First-principles data

| Formula | Symmetry | Functional | Remark | Pb3SSe2–Pb3STe2 mixing energy (I4/mmm endmembers as reference) [meV/atom] |
|---|---|---|---|---|
| Pb3STeSe | Cmcm | TPSS | doubtful: it includes the strain energy of another functional's geometry | 15.18 |